gaseous SbMe2(NiPr2) (name: (diisopropylamido)dimethylantimony) was studied in G0W0@ωB97X-D3(BJ)//ωB97X-D3(BJ) (remark: not checked against measurements), where its electron binding energy of occupied level 8, numbered downward from the highest with degenerate levels taken together equals 13.9 eV, its electron binding energy of occupied level 9, numbered downward from the highest with degenerate levels taken together equals 14.2 eV, its electron binding energy of occupied level 10, numbered downward from the highest with degenerate levels taken together equals 14.7 eV, its electron binding energy of occupied level 11, numbered downward from the highest with degenerate levels taken together equals 15.4 eV, its electron binding energy of occupied level 12, numbered downward from the highest with degenerate levels taken together equals 15.9 eV and its electron binding energy of occupied level 13, numbered downward from the highest with degenerate levels taken together equals 16.7 eV. gaseous ZnMe(nBu) (name: butyl(methyl)zinc) was studied in G0W0@ωB97X-D3(BJ)//ωB97X-D3(BJ) (remark: not checked against measurements), where its electron binding energy of occupied level 8, numbered downward from the highest with degenerate levels taken together equals 14.3 eV, its electron binding energy of occupied level 9, numbered downward from the highest with degenerate levels taken together equals 14.6 eV, its electron binding energy of occupied level 10, numbered downward from the highest with degenerate levels taken together equals 15.9 eV, its electron binding energy of occupied level 11, numbered downward from the highest with degenerate levels taken together equals 16.4 eV, its electron binding energy of occupied level 12, numbered downward from the highest with degenerate levels taken together equals 16.6 eV and its electron binding energy of occupied level 13, numbered downward from the highest with degenerate levels taken together equals 19.0 eV. gaseous SnMe2Cl2 (name: dichlorodimethyltin) was studied in G0W0@ωB97X-D3(BJ)//ωB97X-D3(BJ) (remark: not checked against measurements), where its electron binding energy of occupied level 8, numbered downward from the highest with degenerate levels taken together equals 23.0 eV, its electron binding energy of occupied level 9, numbered downward from the highest with degenerate levels taken together equals 24.2 eV and its electron binding energy of occupied level 10, numbered downward from the highest with degenerate levels taken together equals 24.7 eV. gaseous GaCl(NH2)2 (name: diamidochlorogallium) was studied in G0W0@ωB97X-D3(BJ)//ωB97X-D3(BJ) (remark: not checked against measurements), where its electron binding energy of occupied level 8, numbered downward from the highest with degenerate levels taken together equals 16.8 eV, its electron binding energy of occupied level 9, numbered downward from the highest with degenerate levels taken together equals 24.4 eV, its electron binding energy of occupied level 10, numbered downward from the highest with degenerate levels taken together equals 25.8 eV, its electron binding energy of occupied level 11, numbered downward from the highest with degenerate levels taken together equals 26.7 eV, its electron binding energy of occupied level 12, numbered downward from the highest with degenerate levels taken together equals 26.7 eV and its electron binding energy of occupied level 13, numbered downward from the highest with degenerate levels taken together equals 27.3 eV. gaseous MgEt(OH) (name: ethyl(hydroxo)magnesium) was studied in G0W0@ωB97X-D3(BJ)//ωB97X-D3(BJ) (remark: not checked against measurements), where its electron binding energy of occupied level 8, numbered downward from the highest with degenerate levels taken together equals 19.6 eV, its electron binding energy of occupied level 9, numbered downward from the highest with degenerate levels taken together equals 23.5 eV and its electron binding energy of occupied level 10, numbered downward from the highest with degenerate levels taken together equals 29.1 eV. Within G0W0@ωB97X-D3(BJ)//ωB97X-D3(BJ), gaseous Zn(SMe)2 (name: bis(methanethiolato)zinc) (remark: not checked against measurements) is found to have an electron binding energy of occupied level 8, numbered downward from the highest with degenerate levels taken together of 17.1 eV, an electron binding energy of occupied level 9, numbered downward from the highest with degenerate levels taken together of 17.5 eV, an electron binding energy of occupied level 10, numbered downward from the highest with degenerate levels taken together of 20.0 eV, an electron binding energy of occupied level 11, numbered downward from the highest with degenerate levels taken together of 20.5 eV and an electron binding energy of occupied level 12, numbered downward from the highest with degenerate levels taken together of 24.0 eV. Within G0W0@ωB97X-D3(BJ)//ωB97X-D3(BJ), gaseous GaBr3(NCMe) (name: (acetonitrile)tribromogallium) (remark: not checked against measurements) is found to have an electron binding energy of occupied level 8, numbered downward from the highest with degenerate levels taken together of 17.6 eV, an electron binding energy of occupied level 9, numbered downward from the highest with degenerate levels taken together of 17.7 eV, an electron binding energy of occupied level 10, numbered downward from the highest with degenerate levels taken together of 19.2 eV, an electron binding energy of occupied level 11, numbered downward from the highest with degenerate levels taken together of 23.1 eV, an electron binding energy of occupied level 12, numbered downward from the highest with degenerate levels taken together of 23.7 eV and an electron binding energy of occupied level 13, numbered downward from the highest with degenerate levels taken together of 26.7 eV. gaseous Ga(OAc)3 (name: tris(acetato)gallium) was studied in G0W0@ωB97X-D3(BJ)//ωB97X-D3(BJ) (remark: not checked against measurements), where its electron binding energy of occupied level 8, numbered downward from the highest with degenerate levels taken together equals 14.7 eV, its electron binding energy of occupied level 9, numbered downward from the highest with degenerate levels taken together equals 14.8 eV, its electron binding energy of occupied level 10, numbered downward from the highest with degenerate levels taken together equals 16.1 eV, its electron binding energy of occupied level 11, numbered downward from the highest with degenerate levels taken together equals 16.2 eV, its electron binding energy of occupied level 12, numbered downward from the highest with degenerate levels taken together equals 16.3 eV and its electron binding energy of occupied level 13, numbered downward from the highest with degenerate levels taken together equals 16.7 eV. gaseous SbClBr2 (name: dibromochloroantimony) was studied in G0W0@ωB97X-D3(BJ)//ωB97X-D3(BJ) (remark: not checked against measurements), where its electron binding energy of occupied level 8, numbered downward from the highest with degenerate levels taken together equals 13.7 eV, its electron binding energy of occupied level 9, numbered downward from the highest with degenerate levels taken together equals 18.2 eV, its electron binding energy of occupied level 10, numbered downward from the highest with degenerate levels taken together equals 24.4 eV and its electron binding energy of occupied level 11, numbered downward from the highest with degenerate levels taken together equals 25.6 eV. Within G0W0@ωB97X-D3(BJ)//ωB97X-D3(BJ), gaseous SnH3(hmds) (name: (bis(trimethylsilyl)amido)trihydridotin) (remark: not checked against measurements) is found to have an electron binding energy of occupied level 8, numbered downward from the highest with degenerate levels taken together of 12.2 eV, an electron binding energy of occupied level 9, numbered downward from the highest with degenerate levels taken together of 13.4 eV, an electron binding energy of occupied level 10, numbered downward from the highest with degenerate levels taken together of 13.7 eV, an electron binding energy of occupied level 11, numbered downward from the highest with degenerate levels taken together of 14.2 eV, an electron binding energy of occupied level 12, numbered downward from the highest with degenerate levels taken together of 14.5 eV and an electron binding energy of occupied level 13, numbered downward from the highest with degenerate levels taken together of 14.9 eV. Within G0W0@ωB97X-D3(BJ)//ωB97X-D3(BJ), gaseous Cl2O (name: dichlorine monoxide) (remark: not checked against measurements) is found to have an electron binding energy of occupied level 8, numbered downward from the highest with degenerate levels taken together of 24.2 eV, an electron binding energy of occupied level 9, numbered downward from the highest with degenerate levels taken together of 27.2 eV and an electron binding energy of occupied level 10, numbered downward from the highest with degenerate levels taken together of 34.0 eV. Within G0W0@ωB97X-D3(BJ)//ωB97X-D3(BJ), gaseous SbOBr (name: bromooxoantimony) (remark: not checked against measurements) is found to have an electron binding energy of occupied level 8, numbered downward from the highest with degenerate levels taken together of 28.1 eV. Within G0W0@ωB97X-D3(BJ)//ωB97X-D3(BJ), gaseous AlCl2(NH2) (name: amidodichloroaluminium) (remark: not checked against measurements) is found to have an electron binding energy of occupied level 8, numbered downward from the highest with degenerate levels taken together of 16.0 eV, an electron binding energy of occupied level 9, numbered downward from the highest with degenerate levels taken together of 17.1 eV, an electron binding energy of occupied level 10, numbered downward from the highest with degenerate levels taken together of 25.0 eV, an electron binding energy of occupied level 11, numbered downward from the highest with degenerate levels taken together of 25.3 eV and an electron binding energy of occupied level 12, numbered downward from the highest with degenerate levels taken together of 26.8 eV. Within G0W0@ωB97X-D3(BJ)//ωB97X-D3(BJ), gaseous S(NH2)2 (name: diamidosulfur) (remark: not checked against measurements) is found to have an electron binding energy of occupied level 8, numbered downward from the highest with degenerate levels taken together of 21.2 eV, an electron binding energy of occupied level 9, numbered downward from the highest with degenerate levels taken together of 27.3 eV and an electron binding energy of occupied level 10, numbered downward from the highest with degenerate levels taken together of 28.8 eV. gaseous GaCl2(hmds) (name: (bis(trimethylsilyl)amido)dichlorogallium) was studied in G0W0@ωB97X-D3(BJ)//ωB97X-D3(BJ) (remark: not checked against measurements), where its electron binding energy of occupied level 8, numbered downward from the highest with degenerate levels taken together equals 12.2 eV, its electron binding energy of occupied level 9, numbered downward from the highest with degenerate levels taken together equals 12.9 eV, its electron binding energy of occupied level 10, numbered downward from the highest with degenerate levels taken together equals 13.0 eV, its electron binding energy of occupied level 11, numbered downward from the highest with degenerate levels taken together equals 13.8 eV, its electron binding energy of occupied level 12, numbered downward from the highest with degenerate levels taken together equals 14.1 eV and its electron binding energy of occupied level 13, numbered downward from the highest with degenerate levels taken together equals 14.5 eV. gaseous Sn(MeCp)2 (name: bis(methylcyclopentadienyl)tin) was studied in G0W0@ωB97X-D3(BJ)//ωB97X-D3(BJ) (remark: not checked against measurements), where its electron binding energy of occupied level 8, numbered downward from the highest with degenerate levels taken together equals 13.2 eV, its electron binding energy of occupied level 9, numbered downward from the highest with degenerate levels taken together equals 14.1 eV, its electron binding energy of occupied level 10, numbered downward from the highest with degenerate levels taken together equals 14.3 eV, its electron binding energy of occupied level 11, numbered downward from the highest with degenerate levels taken together equals 14.4 eV, its electron binding energy of occupied level 12, numbered downward from the highest with degenerate levels taken together equals 14.7 eV and its electron binding energy of occupied level 13, numbered downward from the highest with degenerate levels taken together equals 15.4 eV. gaseous AsO(OH) (name: hydroxooxoarsenic) was studied in G0W0@ωB97X-D3(BJ)//ωB97X-D3(BJ) (remark: not checked against measurements), where its electron binding energy of occupied level 8, numbered downward from the highest with degenerate levels taken together equals 29.5 eV and its electron binding energy of occupied level 9, numbered downward from the highest with degenerate levels taken together equals 32.1 eV.